Formula & System & Functional & Remark & log₁₀(k_TST/s⁻¹) per bond (80 °C, [preassociated etchant] = 1 M) \\
\hline
wet HF + H3O⁺ etching of the Si–O bond in SiF2–O of the cyclic strained-SiO2 model SiF2O(SiH2O), aqueous & associative mechanism, 3 additional explicit waters, preformed etchant complex at 1 mol/L & LC-ωPBE-D3(BJ)/SMD//B3LYP-D4 & this method missed its lab check; the change with temperature is unreliable; rough, as its top isn't a saddle & 6.0 \\